Relaxed structures from a DFT study of the Si vacancy on Si-terminated ThSi2-type LaSi2(101)

They can include metastable forms and reference structures, such as a clean host or a free molecule. Learned potentials proposed many of the starting structures, and made any amorphous part.

A slab (La25Si54), relaxed in r2SCAN with the first 30 atoms held:
79
Lattice="10.941 -7.189 0 10.941 7.189 0 0 0 25" pbc="T T F"
La 2.188 -0.597 6.5
La 6.565 -0.597 6.5
La 10.941 -0.597 6.5
La 15.317 -0.597 6.5
La 19.694 -0.597 6.5
Si 10.941 -5.637 7.187
Si 4.376 1.552 7.187
Si 8.753 1.552 7.187
Si 13.129 1.552 7.187
Si 17.506 1.552 7.187
Si 6.565 -3.413 7.898
Si 10.941 -3.413 7.898
Si 15.317 -3.413 7.898
Si 8.753 3.776 7.898
Si 13.129 3.776 7.898
Si 4.376 -2.376 8.229
Si 8.753 -2.376 8.229
Si 13.129 -2.376 8.229
Si 17.506 -2.376 8.229
Si 10.941 4.814 8.229
Si 4.376 -0.151 8.94
Si 8.753 -0.151 8.94
Si 13.129 -0.151 8.94
Si 17.506 -0.151 8.94
Si 10.941 7.038 8.94
La 8.753 -5.191 9.627
La 13.129 -5.191 9.627
La 6.565 1.998 9.627
La 10.941 1.998 9.627
La 15.317 1.998 9.627
La 6.561 -1.879 10.637
La 10.941 -1.897 10.645
La 15.311 -1.904 10.636
La 8.756 5.308 10.631
La 13.128 5.299 10.657
Si 10.953 -6.883 11.322
Si 4.35 0.315 11.304
Si 8.784 0.306 11.3
Si 13.135 0.295 11.316
Si 17.482 0.307 11.298
Si 10.906 -4.662 12.041
Si 8.805 2.534 12.02
Si 17.475 2.529 12.049
Si 4.365 2.521 12.068
Si 13.146 2.514 12.074
Si 6.59 3.546 12.329
Si 8.712 -3.652 12.38
Si 13.11 -3.695 12.447
Si 10.982 3.542 12.389
Si 15.321 3.558 12.381
Si 13.146 -1.456 13.009
Si 8.744 -1.414 13.047
Si 17.49 -1.444 12.99
Si 10.931 5.779 13.026
Si 4.366 -1.383 13.05
La 6.625 0.768 13.548
La 19.622 0.689 13.647
La 11.002 0.694 13.681
La 15.314 0.696 13.671
La 2.085 0.748 13.795
La 15.471 -3.204 14.816
La 10.784 -3.139 14.805
La 8.802 4.029 14.787
La 6.49 -3.071 14.89
La 13.196 4.124 14.86
Si 17.494 -1.054 15.336
Si 4.417 -0.674 15.294
Si 13.175 -1.12 15.368
Si 8.667 -0.957 15.438
Si 10.873 6.222 15.359
Si 10.641 -5.922 15.968
Si 13.229 1.113 16.072
Si 9.125 1.231 16.149
Si 17.402 1.15 16.08
Si 8.565 -4.93 16.332
Si 6.922 2.017 16.424
Si 11.186 2.308 16.443
Si 15.3 2.293 16.372
Si 6.531 -0.307 16.451

A slab (La25Si54), relaxed in r2SCAN with the first 30 atoms held:
79
Lattice="10.941 -7.189 0 10.941 7.189 0 0 0 25" pbc="T T F"
La 2.188 -0.597 6.5
La 6.565 -0.597 6.5
La 10.941 -0.597 6.5
La 15.317 -0.597 6.5
La 19.694 -0.597 6.5
Si 10.941 -5.637 7.187
Si 4.376 1.552 7.187
Si 8.753 1.552 7.187
Si 13.129 1.552 7.187
Si 17.506 1.552 7.187
Si 6.565 -3.413 7.898
Si 10.941 -3.413 7.898
Si 15.317 -3.413 7.898
Si 8.753 3.776 7.898
Si 13.129 3.776 7.898
Si 4.376 -2.376 8.229
Si 8.753 -2.376 8.229
Si 13.129 -2.376 8.229
Si 17.506 -2.376 8.229
Si 10.941 4.814 8.229
Si 4.376 -0.151 8.94
Si 8.753 -0.151 8.94
Si 13.129 -0.151 8.94
Si 17.506 -0.151 8.94
Si 10.941 7.038 8.94
La 8.753 -5.191 9.627
La 13.129 -5.191 9.627
La 6.565 1.998 9.627
La 10.941 1.998 9.627
La 15.317 1.998 9.627
La 6.557 -1.883 10.633
La 10.948 -1.896 10.632
La 15.311 -1.896 10.632
La 8.76 5.306 10.633
La 13.129 5.312 10.647
Si 10.966 -6.884 11.332
Si 4.351 0.305 11.332
Si 8.771 0.306 11.293
Si 13.129 0.306 11.318
Si 17.487 0.306 11.293
Si 8.787 2.526 12.041
Si 17.471 2.526 12.041
Si 10.936 -4.676 12.063
Si 4.382 2.513 12.063
Si 13.129 2.526 12.078
Si 8.731 -3.671 12.36
Si 13.129 -3.685 12.431
Si 6.587 3.518 12.36
Si 10.962 3.565 12.381
Si 15.297 3.565 12.381
Si 8.762 -1.438 12.981
Si 13.129 -1.443 13.009
Si 17.496 -1.438 12.981
Si 4.347 -1.387 13.058
Si 10.97 5.802 13.058
La 6.63 0.692 13.655
La 10.959 0.694 13.688
La 15.3 0.694 13.688
La 19.628 0.692 13.655
La 2.188 0.795 13.954
La 6.529 -3.129 14.815
La 10.825 -3.146 14.806
La 15.433 -3.146 14.806
La 8.789 4.06 14.815
La 13.129 4.093 14.869
Si 8.744 -1.011 15.32
Si 17.514 -1.011 15.32
Si 13.129 -1.079 15.363
Si 4.432 -0.952 15.39
Si 10.885 6.236 15.39
Si 10.607 -5.925 16.013
Si 4.71 1.264 16.013
Si 13.129 1.136 16.086
Si 8.898 1.154 16.116
Si 17.36 1.154 16.116
Si 8.541 -4.931 16.352
Si 6.776 2.258 16.352
Si 11.013 2.296 16.376
Si 15.245 2.296 16.376

A slab (La25Si54), relaxed in r2SCAN with the first 30 atoms held:
79
Lattice="10.941 -7.189 0 10.941 7.189 0 0 0 25" pbc="T T F"
La 2.188 -0.597 6.5
La 6.565 -0.597 6.5
La 10.941 -0.597 6.5
La 15.317 -0.597 6.5
La 19.694 -0.597 6.5
Si 10.941 -5.637 7.187
Si 4.376 1.552 7.187
Si 8.753 1.552 7.187
Si 13.129 1.552 7.187
Si 17.506 1.552 7.187
Si 6.565 -3.413 7.898
Si 10.941 -3.413 7.898
Si 15.317 -3.413 7.898
Si 8.753 3.776 7.898
Si 13.129 3.776 7.898
Si 4.376 -2.376 8.229
Si 8.753 -2.376 8.229
Si 13.129 -2.376 8.229
Si 17.506 -2.376 8.229
Si 10.941 4.814 8.229
Si 4.376 -0.151 8.94
Si 8.753 -0.151 8.94
Si 13.129 -0.151 8.94
Si 17.506 -0.151 8.94
Si 10.941 7.038 8.94
La 8.753 -5.191 9.627
La 13.129 -5.191 9.627
La 6.565 1.998 9.627
La 10.941 1.998 9.627
La 15.317 1.998 9.627
La 6.564 -1.885 10.626
La 10.928 -1.898 10.649
La 15.31 -1.897 10.628
La 8.763 5.311 10.629
La 13.134 5.308 10.658
Si 10.967 -6.87 11.328
Si 4.362 0.317 11.318
Si 8.752 0.303 11.298
Si 13.121 0.301 11.309
Si 17.485 0.304 11.304
Si 4.358 2.533 12.032
Si 8.787 2.532 12.01
Si 17.475 2.528 12.042
Si 10.896 -4.659 12.075
Si 13.136 2.518 12.058
Si 13.09 -3.692 12.434
Si 8.701 -3.643 12.392
Si 6.581 3.536 12.356
Si 10.97 3.551 12.38
Si 15.309 3.55 12.395
Si 4.392 -1.39 13.031
Si 13.117 -1.45 12.996
Si 17.5 -1.442 12.984
Si 10.98 5.792 13.027
Si 8.705 -1.393 13.052
La 19.632 0.681 13.644
La 6.614 0.79 13.642
La 10.965 0.69 13.67
La 15.304 0.683 13.671
La 2.168 0.779 13.904
La 15.326 -3.137 14.729
La 8.864 4.052 14.781
La 13.146 4.067 14.837
La 6.515 -3.121 14.882
La 10.714 -3.096 14.852
Si 17.493 -1.091 15.343
Si 13.088 -1.092 15.355
Si 4.334 -0.946 15.411
Si 10.905 6.239 15.358
Si 8.551 -0.87 15.514
Si 10.641 -5.908 15.972
Si 13.249 1.113 16.087
Si 17.403 1.113 16.072
Si 4.809 1.261 16.052
Si 9.057 1.339 16.098
Si 8.559 -4.952 16.336
Si 11.17 2.248 16.349
Si 15.32 2.267 16.381
Si 6.348 -0.438 16.598

A slab (La25Si54), relaxed in r2SCAN with the first 30 atoms held:
79
Lattice="10.941 -7.189 0 10.941 7.189 0 0 0 25" pbc="T T F"
La 2.188 -0.597 6.5
La 6.565 -0.597 6.5
La 10.941 -0.597 6.5
La 15.317 -0.597 6.5
La 19.694 -0.597 6.5
Si 10.941 -5.637 7.187
Si 4.376 1.552 7.187
Si 8.753 1.552 7.187
Si 13.129 1.552 7.187
Si 17.506 1.552 7.187
Si 6.565 -3.413 7.898
Si 10.941 -3.413 7.898
Si 15.317 -3.413 7.898
Si 8.753 3.776 7.898
Si 13.129 3.776 7.898
Si 4.376 -2.376 8.229
Si 8.753 -2.376 8.229
Si 13.129 -2.376 8.229
Si 17.506 -2.376 8.229
Si 10.941 4.814 8.229
Si 4.376 -0.151 8.94
Si 8.753 -0.151 8.94
Si 13.129 -0.151 8.94
Si 17.506 -0.151 8.94
Si 10.941 7.038 8.94
La 8.753 -5.191 9.627
La 13.129 -5.191 9.627
La 6.565 1.998 9.627
La 10.941 1.998 9.627
La 15.317 1.998 9.627
La 6.552 -1.887 10.637
La 10.95 -1.895 10.637
La 15.305 -1.893 10.637
La 8.762 5.313 10.634
La 13.13 5.314 10.642
Si 10.968 -6.877 11.336
Si 4.357 0.306 11.33
Si 8.763 0.315 11.28
Si 13.131 0.291 11.314
Si 17.486 0.319 11.29
Si 8.788 2.536 12.029
Si 10.953 -4.663 12.074
Si 4.367 2.525 12.051
Si 13.13 2.528 12.051
Si 17.482 2.536 12.054
Si 8.764 -3.662 12.382
Si 13.123 -3.669 12.44
Si 6.582 3.52 12.355
Si 10.96 3.584 12.374
Si 15.302 3.559 12.396
Si 8.758 -1.42 12.985
Si 17.498 -1.431 12.966
Si 4.337 -1.395 13.053
Si 13.114 -1.449 13.094
Si 10.972 5.804 13.057
La 10.94 0.745 13.608
La 6.621 0.7 13.652
La 15.293 0.696 13.663
La 19.631 0.693 13.658
La 2.183 0.793 13.922
La 15.457 -3.138 14.746
La 6.582 -3.104 14.828
La 8.76 4.064 14.829
La 10.825 -3.084 14.853
La 13.136 4.052 14.881
Si 17.483 -0.981 15.313
Si 4.441 -0.96 15.39
Si 8.824 -0.952 15.367
Si 10.895 6.231 15.394
Si 4.61 1.284 15.949
Si 10.662 -5.899 15.961
Si 13.046 1.048 15.981
Si 8.759 1.248 16.076
Si 17.403 1.21 16.072
Si 8.604 -4.904 16.328
Si 15.251 2.238 16.311
Si 6.639 2.325 16.332
Si 10.95 2.232 16.389
Si 10.877 -0.204 16.701

A slab (La25Si54), relaxed in r2SCAN with the first 30 atoms held:
79
Lattice="10.941 -7.189 0 10.941 7.189 0 0 0 25" pbc="T T F"
La 2.188 -0.597 6.5
La 6.565 -0.597 6.5
La 10.941 -0.597 6.5
La 15.317 -0.597 6.5
La 19.694 -0.597 6.5
Si 10.941 -5.637 7.187
Si 4.376 1.552 7.187
Si 8.753 1.552 7.187
Si 13.129 1.552 7.187
Si 17.506 1.552 7.187
Si 6.565 -3.413 7.898
Si 10.941 -3.413 7.898
Si 15.317 -3.413 7.898
Si 8.753 3.776 7.898
Si 13.129 3.776 7.898
Si 4.376 -2.376 8.229
Si 8.753 -2.376 8.229
Si 13.129 -2.376 8.229
Si 17.506 -2.376 8.229
Si 10.941 4.814 8.229
Si 4.376 -0.151 8.94
Si 8.753 -0.151 8.94
Si 13.129 -0.151 8.94
Si 17.506 -0.151 8.94
Si 10.941 7.038 8.94
La 8.753 -5.191 9.627
La 13.129 -5.191 9.627
La 6.565 1.998 9.627
La 10.941 1.998 9.627
La 15.317 1.998 9.627
La 6.553 -1.878 10.631
La 10.949 -1.89 10.637
La 15.32 -1.891 10.635
La 8.764 5.31 10.638
La 13.12 5.313 10.642
Si 10.959 -6.873 11.33
Si 4.355 0.313 11.322
Si 8.775 0.292 11.314
Si 13.13 0.296 11.316
Si 17.485 0.322 11.293
Si 10.961 -4.651 12.044
Si 8.8 2.523 12.041
Si 17.452 2.543 12.042
Si 4.397 2.528 12.053
Si 13.105 2.521 12.074
Si 8.746 -3.647 12.342
Si 13.161 -3.675 12.402
Si 6.599 3.549 12.361
Si 10.955 3.584 12.398
Si 15.263 3.572 12.378
Si 4.331 -1.372 13.04
Si 17.527 -1.404 12.993
Si 13.149 -1.459 13.066
Si 8.753 -1.441 13.054
Si 10.955 5.833 13.062
La 6.627 0.701 13.632
La 10.976 0.706 13.68
La 15.277 0.717 13.678
La 19.63 0.751 13.657
La 2.192 0.81 13.916
La 10.893 -3.11 14.703
La 6.478 -3.106 14.787
La 15.495 -3.121 14.754
La 8.782 4.093 14.828
La 13.104 4.167 14.881
Si 4.438 -0.907 15.372
Si 17.493 -0.93 15.351
Si 10.857 6.316 15.403
Si 8.755 -1.037 15.456
Si 10.669 -5.823 15.994
Si 13.106 1.174 15.962
Si 4.693 1.321 15.97
Si 8.896 1.191 16.12
Si 17.299 1.224 16.157
Si 6.771 2.289 16.31
Si 15.175 2.359 16.334
Si 8.559 -4.865 16.355
Si 11.032 2.332 16.358
Si 8.807 -2.68 17.108

A slab (La25Si54), relaxed in r2SCAN with the first 30 atoms held:
79
Lattice="10.941 -7.189 0 10.941 7.189 0 0 0 25" pbc="T T F"
La 2.188 -0.597 6.5
La 6.565 -0.597 6.5
La 10.941 -0.597 6.5
La 15.317 -0.597 6.5
La 19.694 -0.597 6.5
Si 10.941 -5.637 7.187
Si 4.376 1.552 7.187
Si 8.753 1.552 7.187
Si 13.129 1.552 7.187
Si 17.506 1.552 7.187
Si 6.565 -3.413 7.898
Si 10.941 -3.413 7.898
Si 15.317 -3.413 7.898
Si 8.753 3.776 7.898
Si 13.129 3.776 7.898
Si 4.376 -2.376 8.229
Si 8.753 -2.376 8.229
Si 13.129 -2.376 8.229
Si 17.506 -2.376 8.229
Si 10.941 4.814 8.229
Si 4.376 -0.151 8.94
Si 8.753 -0.151 8.94
Si 13.129 -0.151 8.94
Si 17.506 -0.151 8.94
Si 10.941 7.038 8.94
La 8.753 -5.191 9.627
La 13.129 -5.191 9.627
La 6.565 1.998 9.627
La 10.941 1.998 9.627
La 15.317 1.998 9.627
La 6.562 -1.881 10.64
La 10.936 -1.882 10.634
La 15.322 -1.882 10.634
La 8.755 5.308 10.64
La 13.129 5.304 10.631
Si 10.937 -6.881 11.309
Si 4.38 0.308 11.309
Si 8.759 0.308 11.312
Si 13.129 0.291 11.322
Si 17.499 0.308 11.312
Si 10.943 -4.659 12.056
Si 4.374 2.53 12.056
Si 8.77 2.522 12.067
Si 13.129 2.516 12.057
Si 17.488 2.522 12.067
Si 13.129 -3.658 12.324
Si 8.749 -3.647 12.363
Si 6.569 3.542 12.363
Si 10.951 3.546 12.377
Si 15.308 3.546 12.377
Si 4.376 -1.412 13.02
Si 8.75 -1.422 13.02
Si 17.509 -1.422 13.02
Si 10.941 5.777 13.02
Si 13.129 -1.458 13.057
La 2.188 0.712 13.699
La 6.573 0.711 13.707
La 10.965 0.706 13.71
La 15.293 0.706 13.71
La 19.686 0.711 13.707
La 10.932 -3.104 14.792
La 15.327 -3.104 14.792
La 13.129 4.122 14.845
La 6.565 -3.099 14.854
La 8.753 4.09 14.855
Si 8.787 -0.959 15.366
Si 17.471 -0.96 15.366
Si 4.382 -0.943 15.366
Si 10.935 6.246 15.366
Si 13.129 1.21 15.977
Si 10.936 -5.915 16.058
Si 8.766 1.239 16.094
Si 17.492 1.239 16.094
Si 4.38 1.274 16.058
Si 8.744 -4.831 16.311
Si 13.129 -4.789 16.282
Si 11.012 2.339 16.338
Si 15.247 2.338 16.338
Si 6.573 2.358 16.311

A slab (La25Si54), relaxed in r2SCAN with the first 30 atoms held:
79
Lattice="10.941 -7.189 0 10.941 7.189 0 0 0 25" pbc="T T F"
La 2.188 -0.597 6.5
La 6.565 -0.597 6.5
La 10.941 -0.597 6.5
La 15.317 -0.597 6.5
La 19.694 -0.597 6.5
Si 10.941 -5.637 7.187
Si 4.376 1.552 7.187
Si 8.753 1.552 7.187
Si 13.129 1.552 7.187
Si 17.506 1.552 7.187
Si 6.565 -3.413 7.898
Si 10.941 -3.413 7.898
Si 15.317 -3.413 7.898
Si 8.753 3.776 7.898
Si 13.129 3.776 7.898
Si 4.376 -2.376 8.229
Si 8.753 -2.376 8.229
Si 13.129 -2.376 8.229
Si 17.506 -2.376 8.229
Si 10.941 4.814 8.229
Si 4.376 -0.151 8.94
Si 8.753 -0.151 8.94
Si 13.129 -0.151 8.94
Si 17.506 -0.151 8.94
Si 10.941 7.038 8.94
La 8.753 -5.191 9.627
La 13.129 -5.191 9.627
La 6.565 1.998 9.627
La 10.941 1.998 9.627
La 15.317 1.998 9.627
La 6.554 -1.882 10.64
La 15.308 -1.893 10.64
La 8.765 5.312 10.635
La 13.128 5.309 10.645
La 10.947 -1.895 10.651
Si 10.962 -6.874 11.323
Si 4.351 0.321 11.31
Si 8.775 0.314 11.289
Si 13.134 0.284 11.323
Si 17.483 0.315 11.294
Si 4.367 2.544 12.038
Si 8.808 2.538 12.034
Si 10.927 -4.657 12.067
Si 13.141 2.518 12.062
Si 17.462 2.534 12.058
Si 6.586 3.553 12.338
Si 13.119 -3.686 12.426
Si 8.72 -3.646 12.372
Si 10.978 3.567 12.383
Si 15.302 3.562 12.399
Si 4.377 -1.371 13.024
Si 8.736 -1.402 13.014
Si 17.511 -1.425 12.983
Si 10.966 5.806 13.036
Si 13.129 -1.479 13.107
La 19.631 0.7 13.645
La 6.614 0.766 13.597
La 11.005 0.715 13.656
La 15.292 0.7 13.686
La 2.18 0.778 13.881
La 15.467 -3.146 14.734
La 10.737 -3.123 14.773
La 8.809 4.068 14.81
La 6.524 -3.063 14.889
La 13.166 4.159 14.858
Si 17.496 -1.005 15.338
Si 8.659 -0.924 15.412
Si 10.883 6.272 15.369
Si 4.434 -0.898 15.452
Si 13.184 1.186 15.93
Si 10.642 -5.871 15.962
Si 4.614 1.338 15.987
Si 17.385 1.195 16.069
Si 9.064 1.255 16.111
Si 8.559 -4.891 16.302
Si 15.255 2.336 16.348
Si 11.143 2.368 16.316
Si 6.826 2.129 16.513
Si 6.494 -0.299 16.664

A slab (La25Si54), relaxed in r2SCAN with the first 30 atoms held:
79
Lattice="10.941 -7.189 0 10.941 7.189 0 0 0 25" pbc="T T F"
La 2.188 -0.597 6.5
La 6.565 -0.597 6.5
La 10.941 -0.597 6.5
La 15.317 -0.597 6.5
La 19.694 -0.597 6.5
Si 10.941 -5.637 7.187
Si 4.376 1.552 7.187
Si 8.753 1.552 7.187
Si 13.129 1.552 7.187
Si 17.506 1.552 7.187
Si 6.565 -3.413 7.898
Si 10.941 -3.413 7.898
Si 15.317 -3.413 7.898
Si 8.753 3.776 7.898
Si 13.129 3.776 7.898
Si 4.376 -2.376 8.229
Si 8.753 -2.376 8.229
Si 13.129 -2.376 8.229
Si 17.506 -2.376 8.229
Si 10.941 4.814 8.229
Si 4.376 -0.151 8.94
Si 8.753 -0.151 8.94
Si 13.129 -0.151 8.94
Si 17.506 -0.151 8.94
Si 10.941 7.038 8.94
La 8.753 -5.191 9.627
La 13.129 -5.191 9.627
La 6.565 1.998 9.627
La 10.941 1.998 9.627
La 15.317 1.998 9.627
La 6.567 -1.876 10.625
La 10.95 -1.892 10.648
La 15.304 -1.896 10.634
La 8.761 5.292 10.637
La 13.12 5.302 10.648
Si 10.965 -6.889 11.336
Si 4.336 0.307 11.318
Si 8.798 0.312 11.312
Si 13.105 0.32 11.318
Si 17.503 0.312 11.274
Si 4.353 2.524 12.04
Si 8.759 2.531 12.033
Si 17.514 2.542 12.002
Si 10.943 -4.67 12.056
Si 13.129 2.54 12.059
Si 8.759 -3.653 12.364
Si 6.548 3.507 12.368
Si 15.323 3.567 12.354
Si 13.124 -3.669 12.454
Si 10.947 3.521 12.459
Si 4.339 -1.405 13.025
Si 8.79 -1.414 13.005
Si 13.13 -1.406 13.014
Si 17.482 -1.433 12.982
Si 10.979 5.769 13.048
La 6.569 0.672 13.623
La 15.345 0.742 13.592
La 19.663 0.686 13.619
La 2.169 0.775 13.903
La 10.961 0.758 13.861
La 6.598 -3.145 14.761
La 10.853 -3.122 14.814
La 13.239 4.047 14.837
La 8.627 4.054 14.788
La 15.389 -3.139 14.853
Si 8.7 -0.966 15.335
Si 4.449 -1.001 15.362
Si 13.185 -1.03 15.436
Si 17.389 -0.984 15.385
Si 10.867 6.147 15.397
Si 10.739 -5.96 15.921
Si 4.51 1.243 15.929
Si 8.646 1.275 15.909
Si 13.348 1.223 16.012
Si 17.63 1.218 16.03
Si 8.741 -4.878 16.313
Si 6.57 2.228 16.272
Si 15.488 2.132 16.483
Si 15.256 -0.374 16.66

A slab (La25Si54), relaxed in r2SCAN with the first 30 atoms held:
79
Lattice="10.941 -7.189 0 10.941 7.189 0 0 0 25" pbc="T T F"
La 2.188 -0.597 6.5
La 6.565 -0.597 6.5
La 10.941 -0.597 6.5
La 15.317 -0.597 6.5
La 19.694 -0.597 6.5
Si 10.941 -5.637 7.187
Si 4.376 1.552 7.187
Si 8.753 1.552 7.187
Si 13.129 1.552 7.187
Si 17.506 1.552 7.187
Si 6.565 -3.413 7.898
Si 10.941 -3.413 7.898
Si 15.317 -3.413 7.898
Si 8.753 3.776 7.898
Si 13.129 3.776 7.898
Si 4.376 -2.376 8.229
Si 8.753 -2.376 8.229
Si 13.129 -2.376 8.229
Si 17.506 -2.376 8.229
Si 10.941 4.814 8.229
Si 4.376 -0.151 8.94
Si 8.753 -0.151 8.94
Si 13.129 -0.151 8.94
Si 17.506 -0.151 8.94
Si 10.941 7.038 8.94
La 8.753 -5.191 9.627
La 13.129 -5.191 9.627
La 6.565 1.998 9.627
La 10.941 1.998 9.627
La 15.317 1.998 9.627
La 6.553 -1.88 10.631
La 10.955 -1.898 10.639
La 15.308 -1.902 10.637
La 8.759 5.319 10.637
La 13.127 5.311 10.637
Si 10.974 -6.867 11.324
Si 4.367 0.297 11.335
Si 8.777 0.325 11.279
Si 13.125 0.3 11.316
Si 17.479 0.32 11.295
Si 8.783 2.544 12.029
Si 13.136 2.532 12.047
Si 10.93 -4.657 12.065
Si 4.385 2.512 12.073
Si 17.453 2.546 12.059
Si 6.585 3.553 12.349
Si 8.703 -3.667 12.373
Si 10.963 3.566 12.356
Si 15.293 3.579 12.365
Si 13.131 -3.687 12.451
Si 8.741 -1.418 12.965
Si 13.14 -1.446 13.019
Si 17.485 -1.421 12.989
Si 10.961 5.808 13.026
Si 4.348 -1.383 13.092
La 19.63 0.698 13.649
La 6.67 0.763 13.592
La 10.974 0.701 13.669
La 15.293 0.708 13.665
La 2.168 0.778 13.839
La 15.449 -3.186 14.84
La 10.79 -3.103 14.801
La 6.492 -3.036 14.844
La 8.838 4.104 14.8
La 13.079 4.075 14.774
Si 17.489 -1 15.332
Si 13.148 -1.073 15.383
Si 8.704 -0.957 15.352
Si 10.958 6.28 15.372
Si 10.635 -5.877 15.977
Si 17.376 1.221 16.04
Si 8.957 1.265 16.032
Si 4.984 1.016 16.121
Si 13.167 1.162 16.072
Si 8.546 -4.873 16.296
Si 15.253 2.378 16.315
Si 11.072 2.348 16.372
Si 6.85 2.377 16.398
Si 6.909 -0.149 16.843

A slab (La40Si88), relaxed in r2SCAN with the first 48 atoms held:
128
Lattice="8.7528 -14.378 0 8.7528 14.378 0 0 0 25" pbc="T T F"
La 8.753 -7.786 6.5
La 2.188 -0.597 6.5
La 6.565 -0.597 6.5
La 10.941 -0.597 6.5
La 15.317 -0.597 6.5
La 4.376 6.592 6.5
La 8.753 6.592 6.5
La 13.129 6.592 6.5
Si 8.753 -12.826 7.187
Si 6.565 -5.637 7.187
Si 10.941 -5.637 7.187
Si 4.376 1.552 7.187
Si 8.753 1.552 7.187
Si 13.129 1.552 7.187
Si 6.565 8.741 7.187
Si 10.941 8.741 7.187
Si 8.753 -10.602 7.898
Si 2.188 -3.413 7.898
Si 6.565 -3.413 7.898
Si 10.941 -3.413 7.898
Si 15.317 -3.413 7.898
Si 4.376 3.776 7.898
Si 8.753 3.776 7.898
Si 13.129 3.776 7.898
Si 6.565 -9.565 8.229
Si 10.941 -9.565 8.229
Si 4.376 -2.375 8.229
Si 8.753 -2.376 8.229
Si 13.129 -2.376 8.229
Si 6.565 4.814 8.229
Si 10.941 4.814 8.229
Si 8.753 12.002 8.229
Si 6.565 -7.34 8.94
Si 10.941 -7.34 8.94
Si 4.376 -0.151 8.94
Si 8.753 -0.151 8.94
Si 13.129 -0.151 8.94
Si 6.565 7.038 8.94
Si 10.941 7.038 8.94
Si 8.753 14.227 8.94
La 4.376 -5.191 9.627
La 8.753 -5.191 9.627
La 13.129 -5.191 9.627
La 2.188 1.998 9.627
La 6.565 1.998 9.627
La 10.941 1.998 9.627
La 15.317 1.998 9.627
La 8.753 9.187 9.627
La 8.753 -9.077 10.635
La 2.188 -1.888 10.635
La 6.565 -1.888 10.635
La 10.941 -1.888 10.635
La 15.317 -1.888 10.635
La 4.376 5.301 10.635
La 8.753 5.301 10.635
La 13.129 5.301 10.635
Si 8.753 -14.079 11.314
Si 6.565 -6.89 11.314
Si 10.941 -6.89 11.314
Si 4.376 0.299 11.314
Si 8.753 0.299 11.314
Si 13.129 0.299 11.314
Si 6.565 7.488 11.314
Si 10.941 7.488 11.314
Si 8.753 -11.861 12.064
Si 6.565 -4.672 12.064
Si 10.941 -4.672 12.064
Si 4.376 2.517 12.064
Si 8.753 2.517 12.064
Si 13.129 2.517 12.064
Si 6.565 9.706 12.064
Si 10.941 9.706 12.064
Si 4.376 -3.662 12.368
Si 8.753 -3.662 12.368
Si 13.129 -3.662 12.368
Si 2.188 3.527 12.368
Si 6.565 3.527 12.368
Si 10.941 3.527 12.368
Si 15.317 3.527 12.368
Si 8.753 10.716 12.368
Si 6.565 -8.627 13.021
Si 10.941 -8.627 13.021
Si 4.376 -1.437 13.021
Si 8.753 -1.438 13.021
Si 13.129 -1.437 13.021
Si 6.565 5.752 13.021
Si 10.941 5.752 13.021
Si 8.753 12.94 13.021
La 4.376 -6.497 13.717
La 8.753 -6.497 13.717
La 13.129 -6.497 13.717
La 2.188 0.692 13.717
La 6.565 0.692 13.717
La 10.941 0.692 13.717
La 15.317 0.692 13.717
La 8.753 7.881 13.717
La 8.753 -10.323 14.845
La 2.188 -3.134 14.845
La 6.565 -3.134 14.845
La 10.941 -3.134 14.845
La 15.317 -3.134 14.845
La 4.376 4.055 14.845
La 8.753 4.055 14.845
La 13.129 4.055 14.845
Si 6.565 -8.188 15.361
Si 10.941 -8.188 15.361
Si 4.376 -0.999 15.361
Si 8.753 -0.999 15.361
Si 13.129 -0.999 15.361
Si 6.565 6.19 15.361
Si 10.941 6.19 15.361
Si 8.753 13.379 15.361
Si 8.753 -13.184 16.113
Si 6.565 -5.995 16.113
Si 10.941 -5.995 16.113
Si 4.376 1.194 16.113
Si 8.753 1.194 16.113
Si 13.129 1.194 16.113
Si 6.565 8.383 16.113
Si 10.941 8.383 16.113
Si 4.376 -4.888 16.363
Si 8.753 -4.888 16.363
Si 13.129 -4.888 16.363
Si 2.188 2.301 16.363
Si 6.565 2.301 16.363
Si 10.941 2.301 16.363
Si 15.317 2.301 16.363
Si 8.753 9.49 16.363
